Computed values

LAK on r2SCAN geometries predicts that an O atom (bonded to 4 Zn; 3.40 Å from the defect) at interstitial H (charge -1; as H on metal; nearest metals Zn at 1.6 Å, Zn at 1.7 Å, Zn at 2.9 Å, Zn at 3.1 Å and Zn at 3.2 Å) in In-Ga-Zn oxide (amorphous, 1:3:6 metal atomic ratio) (remark: such values missed their lab check; a learned potential made the glass; usually not the lowest form at this charge; includes a lasting rearrangement of the glass) has a ¹⁷O quadrupole coupling constant (C_Q) of -2.36 MHz.
HSE06-D3(BJ)//r2SCAN+rVV10 gives the etch step (*N)SiF3 + FNO(g) → *N(NO) + SiF4(g) (FNO breaking the last Si-N back bond; once the site has reacted with 2 HF) on amorphous Si3N4 surface bearing 4.3 fluorine atoms and 4.3 NH groups per square nanometer (Si center with bond distances of 1.57, 1.58 and 1.58 Å to F and 1.67 Å to N before reaction, 1.67 Å bond cleaved, 1.16 nm² simulation cell) (remark: r2SCAN+rVV10 missed its lab check on barriers; a lower path may exist; its edge-sharing tetrahedra may be unusually reactive; one patch of a glass that a learned potential made; one site of one small amorphous model; the surface is metastable, as it has a lower form) a ΔE‡ measured from the separated reactants of 0.29 eV.